DFT results

At the DFT-LDA level, the (001) facet of fcc cobalt metal (5.2-Å-thick slab) shows a net spin moment of 1.73 μB per atom. At the GGA-PBE level, the (010) facet of orthorhombic GeMoO4 in Cmmm (13.4-Å-thick slab) (remark: not the ground state; doubtful) shows a net spin moment of 0.24 μB per atom. At the PBE+U level, orthorhombic iron orthovanadate (FeVO4) in Cmcm (remark: not the ground state) shows a net spin moment of 0.83 μB per atom. At the DFT-LDA level, the (001) facet of monoclinic tricobalt tetraselenide (Co3Se4) in C2/m (15.8-Å-thick slab) shows a net spin moment of 0.04 μB per atom. At the r²SCAN level, the (001) facet of monoclinic FeNi in C2/m (12.8-Å-thick slab) shows a net spin moment of 1.80 μB per atom. According to PBE+U, cubic Cu3O4 in Fd-3m has a net spin moment of 0.48 μB per atom. At the rev-vdW-DF2 level, a free-standing 2D crystal of rhombohedral MnNiTe2 in R3m (2L) shows a net spin moment of 0.85 μB per atom. At the GGA-PBEsol level, a sheet of Na2ReI4Br2 shows a net spin moment of 0.33 μB per atom. According to GGA-PBEsol, the (11-20) facet of trigonal nickel(II) metaphosphate (NiP2O6) in P-31m (6.7-Å-thick slab) (remark: not the ground state) has a net spin moment of 0.22 μB per atom. According to DFT-LDA, hexagonal manganese bismuthide (MnBi) in P63/mmc has a net spin moment of 1.68 μB per atom. Measurements on it find a saturation moment per atom of 1.9 μB (low-temperature phase (LTP), low temperature, approximate, magnetometer). According to DFT-LDA, the (10-10) facet of trigonal MnSe2Zn in P-3m1 (6.5-Å-thick slab) has a net spin moment of 1.22 μB per atom. At the LAK level, monoclinic Fe3Ni2 in C2/m shows a net spin moment of 1.98 μB per atom. Experimentally, Fe0.6Ni0.4 (alloy, Fm-3m) has a saturation moment per atom of 1.82 μB.